c-In₂O₃, Ta_In center, +2 charge state, on the indium site with 6 oxygen neighbors between 2.13 and 2.23 Å by r2SCAN (remark: such values missed their lab check, which had only other elements) → initial-state In 3d core-level binding energy shift relative to the pristine crystal, averaged over 4 atoms at 3.4 Å from the defect center (lower value of 2 inequivalent site types at that distance) 0.78 eV, initial-state In 3d core-level binding energy shift relative to the pristine crystal, averaged over 2 atoms at 3.4 Å from the defect center (higher value of 2 inequivalent site types at that distance) 0.86 eV, initial-state In 3d core-level binding energy shift relative to the pristine crystal for an atom 3.9 Å from the defect center 0.67 eV